Computed values

compound & symmetry & system & method & remark & antisite pair formation energy (nearby sites) [eV] \\
\hline
alpha-Ga4GeO8 & C2/m & Ga and Ge on each other's sites, charge: 0 & r2SCAN & - & 0.36 \\
Cu$_{2}$La$_{2}$O$_{5}$ & Pbam & single Cu ↔ La site swap, charge: 0 & r2SCAN & ends as another defect, in which an exchanged atom lies far from the site that it was given & 3.50 \\
alpha-TeO2 & P41212 & O and Te on each other's sites, charge: 0 & r2SCAN & ends as another defect, in which an exchanged atom lies far from the site that it was given & 6.21 \\
Ba3Sc2O6 & I4/mmm & Ba and Sc on each other's sites, charge: 0 & r2SCAN & - & 2.99 \\
D03 AlFe$_{3}$ & - & single Al ↔ Fe site swap, charge: 0 & r2SCAN & - & -0.26 \\
ZrS$_{3}$ & Cmcm & single S ↔ Zr site swap, charge: 0 & r²SCAN+rVV10 & ends as another defect, in which an exchanged atom lies far from the site that it was given & 4.07 \\
IrNiSr$_{2}$O$_{6}$ & P2$_{1}$/c & single Ir ↔ Ni site swap, charge: 0 & r²SCAN+U & - & 2.84 \\
Cu$_{3}$Ga$_{2}$Se$_{6}$O$_{18}$ & P2$_{1}$/c & single Cu ↔ Ga site swap, charge: 0 & r2SCAN & - & 1.00 \\
NiAs-type IrSb & - & single Ir ↔ Sb site swap, charge: 0 & r2SCAN & - & 3.29 \\
tetragonal Nb$_{5}$Ge$_{3}$ & - & single Ge ↔ Nb site swap, charge: 0 & r2SCAN & - & 3.65 \\
GaPd$_{2}$Ca$_{2}$ & C2/c & single Ga ↔ Pd site swap, charge: 0 & r2SCAN & - & 0.98 \\
Tl$_{2}$Te$_{2}$O$_{5}$ & P2$_{1}$/c & single Te ↔ Tl site swap, charge: 0 & r²SCAN+rVV10 & - & 1.05 \\
ordered ZnSe$_{0.5}$S$_{0.5}$ & P3m1 & single S ↔ Se site swap, charge: 0 & r2SCAN & - & -0.07 \\
ErCoC2 & Amm2 & Co and Er on each other's sites, charge: 0 & r2SCAN & - & 6.93 \\
C12A7 electride (Al$_{7}$Ca$_{6}$O$_{16}$) & - & single Al ↔ Ca site swap, charge: 0 & r2SCAN & - & 3.49 \\
Ru$_{2}$YGe$_{2}$ & I4/mmm & single Ge ↔ Ru site swap, charge: 0 & r2SCAN & - & 3.18 \\